Formula & Space group & Case & Method & Remark & Result \\
\hline
tetragonal ZrNbPt$_{2}$Pd$_{4}$ & No. 123 & - & DFT-r2SCAN & - & reflectance at 589 nm 61.66 %; RI at 589 nm 5.292; imaginary part of the refractive index at 589 nm 3.952; RI at 193 nm 1.038; imaginary part of the refractive index at 193 nm 2.087 \\
tetragonal ordered Ta$_{0.1}$Nb$_{0.9}$ & No. 123 & -1% (001) biaxial strain & DFT-PBEsol & doubtful: the k-mesh, or the interpolation on it, may be too coarse & mean density of states in a window of roughly ±0.2 eV centred on E$_{F}$ 1.484 states/eV per atom \\
trigonal ordered CaZn$_{2}$S$_{2.5}$Te$_{0.5}$ & No. 143 & - & GLLB-SC & - & directionally averaged hole effective mass (harmonic mean) 0.559 m_e \\
tetragonal Ca$_{2}$AuGaSe$_{4}$ & No. 121 & - & DFT-HSE06 & - & calculated minimum vertical band gap 1.914 eV \\
trigonal ordered Hf$_{0.5}$Zr$_{0.5}$S$_{1.75}$Se$_{0.25}$ & No. 156 & under uniaxial strain of -1% in the [0001] direction & rev-vdW-DF2 & - & electron band mass 0.62 m_e \\
monoclinic C$_{7}$H$_{7}$NO$_{2}$Se$_{4}$ & No. 14 & using the C$_{7}$H$_{7}$NO$_{2}$S$_{4}$ cell parameters & HSE06+D3 & doubtful & electron band mass 2.24 m_e \\
BeCdZn2TeSe3 & Pm & - & DFT-HSE06 & - & formation energy per atom -0.71 eV/atom \\
cubic MnNi$_{2}$Li & No. 225 & - & PBEsol+SOC & doubtful & mean density of states in a window of roughly ±0.2 eV centred on E$_{F}$ 0.361 states/eV per atom \\
tetragonal ErPdAs$_{2}$ & No. 129 & using the UPdAs$_{2}$ cell parameters & PET-OMat-S (machine-learned potential) & - & bulk modulus K 101 GPa \\
HfTi3C2N2 & R-3m & - & DFT-r2SCAN & - & atomic volume 10.4 A^3/atom \\
trigonal Mg$_{5}$SnS$_{4}$Te$_{2}$ & No. 156 & - & MACE-MPA-0+D3(BJ) (machine-learned potential) & without LO-TO splitting & top zone-centre optical mode 370 cm⁻¹ \\
tetragonal KCdCl$_{2}$Br & No. 123 & - & DFT-r2SCAN & - & atomic volume 29.7 A^3/atom \\
orthorhombic Ca$_{2}$BiInS$_{5}$ & No. 36 & - & DFT-r2SCAN & - & atomic volume 23.7 A^3/atom \\
trigonal USb$_{2}$O$_{6}$ & No. 164 & - & DFT-PBEsol & doubtful & orientationally averaged electronic relative permittivity ε$_{r}$,∞ 8.965; orientationally averaged refractive index in the long-wavelength limit 2.994 \\
trigonal SnPtSSe$_{3}$ & No. 156 & strained +0.75% in shear between [0001] and [11$\bar{2}$0] & r²SCAN+D3(BJ) & - & calculated energy gap 0.47 eV \\
TaRhNi4 & F-43m & +2% biaxial strain in the (111) plane, other dimensions held & DFT-HSE06 & - & calculated energy gap 0.00 eV \\
rhombohedral YCo$_{2}$NiGa$_{4}$ & No. 166 & - & r²SCAN+rVV10 & - & mean density of states in a window of roughly ±0.2 eV centred on E$_{F}$ 0.517 states/eV per atom \\
Al5PtPd2 & I4/mmm & - & optPBE-vdW & - & lowest Γ-point phonon frequency excluding acoustic modes (imaginary reported as negative) 48.52 cm⁻¹ \\
tetragonal In$_{5}$N$_{2}$P$_{2}$Sb & No. 119 & - & revTPSS & - & mean density of states in a window of roughly ±0.2 eV centred on E$_{F}$ 0.183 states/eV per atom \\
triclinic C$_{4}$H$_{5}$BrClN$_{3}$ & No. 2 & - & rVV10 & - & lowest Γ-point phonon frequency excluding acoustic modes (imaginary reported as negative) 47.98 cm⁻¹ \\
monoclinic ZrMoSn$_{2}$S$_{8}$ & No. 12 & under uniaxial strain of -2.4% in the [100] direction & DFT-r2SCAN & - & calculated energy gap 0.00 eV \\
orthorhombic TaW$_{3}$Cu$_{2}$ & No. 65 & under uniaxial strain of +1.5% in the [010] direction & HISS & - & atomic volume 15.1 A^3/atom \\
tetragonal Al$_{5}$PtNi$_{2}$ & No. 139 & - & DFT-HSE06 & - & atomic volume 13.3 A^3/atom \\
tetragonal Ag$_{4}$SeO$_{5}$ & No. 87 & - & SG4 & - & atomic volume 12.4 A^3/atom \\